1. tetragonal AlCo<sub>2</sub>Ti (P4/mmm, No. 123): MACE-MPA-0 (machine-learned potential) elastic constant C44 102.3 GPa, Poisson's ratio (Hill average) 0.295
2. cubic CoRb<sub>3</sub>H<sub>6</sub> (Fm-3m, No. 225): TASK median energy of the optical transitions 9.282 eV